DFT results

Within r²SCAN with HSE06 band edges, a dysprosium-for-aluminum substitution in Rh2O3(II)-type Al2O3 (remark: 4f levels left out) is found to have a transition level above valence band (+1/0) of 1.33 eV and a transition level below conduction band (+1/0) of 6.16 eV.